S2 Se5 Sn4 Te1 (#156) by r2SCAN => near-Fermi-level density of states (DOS, window half-width ≈ 0.4 eV) 0.149 states/eV per atom
Ag1 Ga1 Pt2 (#123) by HISS+SOC => calculated band gap 0.00 eV
Ag1 Ba1 Cd1 Pd1 (#160) by PBEsol => volume 25.9 Å3/atom
Cl4 In2 Na1 Tl1 (#10) by r2SCAN+rVV10 => volume 29.3 Å3/atom
C2 Hf3 N1 (#139) by PBEsol => room-temperature resistivity 12.2 micro-ohm cm
Al3 In5 Ni4 (#215) by PBEsol (remark: doubtful) => near-Fermi-level density of states (DOS, window half-width ≈ 0.4 eV) 0.405 states/eV per atom
Cu1 In1 Y1 (#107) by r2SCAN+SOC => near-Fermi-level density of states (DOS, window half-width ≈ 0.2 eV) 0.566 states/eV per atom, Fermi velocity averaged over the Fermi surface 5.307 10⁵ m/s
Bi4 S3 Sb2 (#164), under biaxial strain of +0.75% in the (0001) plane by HSE06+D3 => lattice constant a 4.240 Å, c-axis length 16.60 Å, crystallographic density D<sub>x</sub> 7.555 g/cm³, average nearest-neighbour interatomic distance 2.890 Å, shortest S–neighbor distance in the first coordination shell 2.745 Å, longest S bond length in the first coordination shell 3.011 Å